DFT results

* NbRh5 intermetallic (Cmmm), (001) biaxial strain, ε = +2.4%: DFT-PBEsol lowest zone-centre optic mode frequency (negative when imaginary) 126.6 cm-1
* AsGaIn3P3 (Cm): hybrid DFT (HSE06) lowest zone-centre optic mode frequency (negative when imaginary) 53.80 cm-1
* potassium hafnium fluoride (KHfF5) (Immm): DFT (r2SCAN) lowest zone-centre optic mode frequency (negative when imaginary) 30.45 cm-1, mean clamped-ion dielectric constant 1.848, orientationally averaged refractive index in the long-wavelength limit 1.359
* Cl5Rb2STa (I4mm): PET-MAD-S 1.6+D3(BJ) (machine-learned potential) lowest zone-centre optic mode frequency (negative when imaginary) 20.91 cm-1
* MgRuSn intermetallic (Pmmm): PET-OMat-S (machine-learned potential) lowest zone-centre optic mode frequency (negative when imaginary) 132.7 cm-1
* lanthanum scandium aluminum nitride (LaSc2AlN4) (Pmmm): hybrid DFT (HSE06) lowest zone-centre optic mode frequency (negative when imaginary) -279.0 cm-1
* AuCuSe4SnZn (I-4): DFT-PBEsol lowest zone-centre optic mode frequency (negative when imaginary) 23.96 cm-1
* lanthanum indium fluoride (LaInF6) (Fm-3m), (001) biaxial strain, ε = -1%: hybrid DFT (HSE06) lowest zone-centre optic mode frequency (negative when imaginary) -50.45 cm-1